First-principles data

According to DFT (r2SCAN), a Cr atom occupying a Ru lattice site in FeSi-type RuGe (substituted fraction x = 1/16) has a total spin magnetic moment of the cell of 2.079 Bohr magnetons and a largest single-site spin moment (m_max) of 2.975 Bohr magnetons.
According to DFT (r2SCAN), a TiMo3(0 1 0) slab in Cmmm (6.7 Å thick) has a workfunction of 4.72 eV.